Calculated properties

Compound & Symmetry & System & Method & Remark & Result \\
\hline
Zr$_2$CuGe & P4/mmm & using the Ti$_2$CuGe cell parameters & hybrid DFT (HSE06) & without LO-TO splitting & highest Γ-point phonon frequency 330 cm⁻¹ \\
Ru$_3$NiSi$_2$ & P$\bar{4}$m2 & - & DFT (PBEsol) & - & formation energy per atom -0.2 eV/atom \\
Sr$_2$P$_2$O$_7$ (strontium pyrophosphate) & C2/m & - & DFT (LDA) & doubtful & harmonic average of the effective mass of holes over crystal directions 2.634 m₀ \\
Al5Sb2As3 & Cm & - & DFT (PBEsol) & - & formation energy per atom -0.3 eV/atom \\
Ge$_5$SSe$_3$Te & R3m & - & DFT (PBEsol) & - & C$_{13}$ 29.79 GPa; C$_{33}$ 56.56 GPa; C$_{44}$ 39.93 GPa; Voigt-Reuss-Hill Poisson ratio ν$_{VRH}$ 0.227; isotropic aggregate V$_P$ 4.020 km/s; polycrystalline shear wave velocity 2.389 km/s \\
Li$_4$SnSiS$_6$ & Cm & - & HISS & - & electron effective mass m* 0.76 m₀ \\
ordered AlP$_{0.4}$As$_{0.6}$ & I$\bar{4}$m2 & external pressure of 6 GPa & DFT (LDA) & - & atomic volume 20 A^3/atom \\
RhGa$_2$In & I$\bar{4}$m2 & - & DFT (PBEsol) & - & lowest optical-branch frequency at the BZ center (negative for an imaginary mode) 47.50 cm⁻¹ \\